First-principles data

1. linzhiite (FeSi₂), -0.8% isotropic strain within the (001) plane: DFT (PBEsol) electronic density of states near the Fermi level (within about 0.2 eV) 0.389 states/eV per atom, mean carrier speed at the Fermi energy 2.603 10⁵ m/s, energy relative to the unstrained structure 2.025 meV/atom, average of the two in-plane principal stresses (tension taken as positive) -3.326 GPa
2. tetragonal PdZn₃ [I4/mmm, #139]: DFT (PBEsol) electronic density of states near the Fermi level (within about 0.2 eV) 0.213 states/eV per atom, mean carrier speed at the Fermi energy 10.18 10⁵ m/s, isotropically averaged Drude plasma energy 7.041 eV, ab-plane unscreened plasma frequency 7.739 eV, intraband plasma energy for polarisation parallel to the c axis 5.379 eV, ⟨ρλ⟩ (orientational average) 10.92 10⁻¹⁶ Ω m²
3. rhombohedral NSc₂ [R3̄m, #166]: SCAN+rVV10 electronic density of states near the Fermi level (within about 0.2 eV) 0.744 states/eV per atom
4. ZrTiSnTe6 [P3m1]: HLE17 electronic density of states near the Fermi level (within about 0.2 eV) 0.375 states/eV per atom
5. tetragonal Al₄CaGa₃ [P4/mmm, #123], lattice parameters set to SrGa₃Al₄ values: N12 electronic density of states near the Fermi level (within about 0.2 eV) 0.284 states/eV per atom
6. orthorhombic HfRhSi₂ [Pmn2₁, #31], lattice parameters set to HfNiSi₂ values: AM05 electronic density of states near the Fermi level (within about 0.2 eV) 0.356 states/eV per atom
7. tetragonal LuP₂Ti₂Zr [I4mm, #107], (001) in-plane biaxial strain of +1.5%, no out-of-plane cell relaxation: DFT (PBEsol) electronic density of states near the Fermi level (within about 0.2 eV) 0.763 states/eV per atom, energy relative to the unstrained structure 7.484 meV/atom, average of the two in-plane principal stresses (tension taken as positive) 4.616 GPa
8. tetragonal AgZn₂Zr₃ [P4mm, #99]: DFT (PBEsol) electronic density of states near the Fermi level (within about 0.2 eV) 0.800 states/eV per atom, Voigt–Reuss–Hill shear modulus 35.15 GPa, polycrystalline Young's modulus (Hill) 94.95 GPa, elastic tensor component C11 136.9 GPa, elastic tensor component C12 70.99 GPa, elastic tensor component C13 104.6 GPa
9. tetragonal FeGe₃La [I4mm, #107], -0.75% isotropic strain within the (001) plane: DFT (PBEsol) electronic density of states near the Fermi level (within about 0.2 eV) 0.484 states/eV per atom, energy relative to the unstrained structure 1.283 meV/atom, average of the two in-plane principal stresses (tension taken as positive) -1.559 GPa
10. tetragonal AgRh₅ [P4/mmm, #123], at 4 GPa: SG4 electronic density of states near the Fermi level (within about 0.2 eV) 1.269 states/eV per atom
11. rhombohedral GaNTi₂ [R3̄m, #166], at 10 GPa: r2SCAN+rVV10 electronic density of states near the Fermi level (within about 0.2 eV) 0.361 states/eV per atom, mean carrier speed at the Fermi energy 3.863 10⁵ m/s
12. cubic MoPdTi₂ [Fm3̄m, #225]: vdW-DF2 electronic density of states near the Fermi level (within about 0.2 eV) 0.524 states/eV per atom, mean carrier speed at the Fermi energy 3.569 10⁵ m/s
13. trigonal S₆TiVZr [P3m1, #156]: PBEsol+SOC electronic density of states near the Fermi level (within about 0.2 eV) 0.251 states/eV per atom, maximum spin magnetic moment on a single atom 1.096 Bohr magnetons, maximum magnitude of the site-projected orbital moment 0.012 Bohr magnetons
14. MgYCu4 [F-43m]: MS-B86bl electronic density of states near the Fermi level (within about 0.2 eV) 0.434 states/eV per atom
15. tetragonal CuNiRu [P4mm, #99], lattice parameters set to CoNiCu values: hybrid DFT (HSE06) electronic density of states near the Fermi level (within about 0.2 eV) 0.707 states/eV per atom
16. HfRu2Sn [Fm-3m], on the lattice of TiRu2Sn: LDA (VWN) electronic density of states near the Fermi level (within about 0.2 eV) 0.102 states/eV per atom
17. hexagonal Al₃CoSi₂Y₃ [P6̄2m, #189]: DFT (PBEsol) electronic density of states near the Fermi level (within about 0.2 eV) 0.277 states/eV per atom, Voigt–Reuss–Hill shear modulus 78.07 GPa, polycrystalline Young's modulus (Hill) 186.8 GPa, elastic tensor component C11 182.1 GPa, elastic tensor component C12 48.57 GPa, elastic tensor component C13 67.98 GPa
18. cubic AgRuVZn [F4̄3m, #216]: WC electronic density of states near the Fermi level (within about 0.2 eV) 0.998 states/eV per atom, mean carrier speed at the Fermi energy 2.768 10⁵ m/s, spin polarization near EF 27.25 %, maximum spin magnetic moment on a single atom 0.975 Bohr magnetons
19. tetragonal HfN₃RuTi [I4mm, #107], lattice parameters set to HfTiNbN₃ values: DFT (r2SCAN) electronic density of states near the Fermi level (within about 0.2 eV) 0.268 states/eV per atom, isotropically averaged Drude plasma energy 4.681 eV, ab-plane unscreened plasma frequency 5.536 eV, intraband plasma energy for polarisation parallel to the c axis 2.107 eV, ⟨ρλ⟩ (orientational average) 14.89 10⁻¹⁶ Ω m², ρ0λ within the basal plane 10.75 10⁻¹⁶ Ω m²
20. Ba3PtAu2Sb3 [R32]: DFT (r2SCAN) electronic density of states near the Fermi level (within about 0.2 eV) 0.208 states/eV per atom
21. orthorhombic CuNbNi₆ [Cmmm, #65], (001) in-plane biaxial strain of -3%, no out-of-plane cell relaxation: HSE12 electronic density of states near the Fermi level (within about 0.2 eV) 0.259 states/eV per atom, energy relative to the unstrained structure 33.08 meV/atom, average of the two in-plane principal stresses (tension taken as positive) -16.70 GPa
22. trigonal Al₂MoTi₃ [P3̄m1, #164]: DFT (LDA) electronic density of states near the Fermi level (within about 0.2 eV) 0.450 states/eV per atom
23. MgScTi2N [P4/mmm]: DFT (PBEsol) electronic density of states near the Fermi level (within about 0.2 eV) 0.605 states/eV per atom, Voigt–Reuss–Hill shear modulus 90.93 GPa, polycrystalline Young's modulus (Hill) 221.1 GPa, elastic tensor component C11 255.0 GPa, elastic tensor component C12 89.53 GPa, elastic tensor component C13 58.38 GPa
24. tetragonal AgCu₂ [P4/nmm, #129], lattice parameters set to Cu₂Sn values: DFT (PBEsol) electronic density of states near the Fermi level (within about 0.2 eV) 0.290 states/eV per atom, isotropically averaged Drude plasma energy 7.544 eV, ab-plane unscreened plasma frequency 7.415 eV, intraband plasma energy for polarisation parallel to the c axis 7.797 eV, ⟨ρλ⟩ (orientational average) 9.319 10⁻¹⁶ Ω m², ρ0λ within the basal plane 9.527 10⁻¹⁶ Ω m²
25. CaAg2 [Imma]: optB86b-vdW electronic density of states near the Fermi level (within about 0.2 eV) 0.369 states/eV per atom
26. β1-Mg₃Nd: DFT (PBEsol) electronic density of states near the Fermi level (within about 0.2 eV) 2.450 states/eV per atom, mean carrier speed at the Fermi energy 1.044 10⁵ m/s, spin polarization near EF 82.12 %, maximum spin magnetic moment on a single atom 3.404 Bohr magnetons [expt.: ordered moment = 1.3 μB (DO3, for Nd, 2 K, neutron diffraction)]
27. hexagonal AsBaCu [P6̄m2, #187], lattice parameters set to BaCuP values: AM05 electronic density of states near the Fermi level (within about 0.2 eV) 0.362 states/eV per atom, mean carrier speed at the Fermi energy 1.974 10⁵ m/s
28. beta-ZrSi [Cmcm], +2.4% uniaxial strain along [010], other dimensions held: HLE17 electronic density of states near the Fermi level (within about 0.2 eV) 0.315 states/eV per atom, mean carrier speed at the Fermi energy 4.576 10⁵ m/s
29. orthorhombic CdHg₃Rh₂ [Cmmm, #65], uniaxial [010] strain of +3%: DFT (PBEsol) electronic density of states near the Fermi level (within about 0.2 eV) 0.383 states/eV per atom, energy relative to the unstrained structure 4.389 meV/atom, σ (uniaxial, tension positive) 2.691 GPa
30. tetragonal ScZr₄ [I4/m, #87]: TM electronic density of states near the Fermi level (within about 0.2 eV) 1.480 states/eV per atom
31. orthorhombic PtRhY [Imma, #74]: r2SCAN+SOC electronic density of states near the Fermi level (within about 0.2 eV) 0.756 states/eV per atom
32. trigonal BaGe₂SrZn₂ [P3̄m1, #164]: vdW-DF3-opt2 electronic density of states near the Fermi level (within about 0.2 eV) 0.246 states/eV per atom